HSE06+D3(BJ) predicts that Zr₃S₂ in I4/mmm, No. 139 has a density of states N(E) averaged over approximately EF ± 0.4 eV of 0.336 states/eV per atom. DFT (LDA) predicts that ZrTiN₂ in Pmmn, No. 59 has a mean atomic volume of 10 Å^3/atom. DFT-HSE06 predicts that Ra₂ZnSeO₆ in Fm3̄m, No. 225 (remark: without LO-TO splitting) has a highest Γ-point phonon frequency of 649 1/cm. r2SCAN+rVV10 predicts that Sr₂ZnO₂Cl₂ in I4/mmm, No. 139 has a hole eff. mass (directional harmonic avg.) of 0.721 m₀.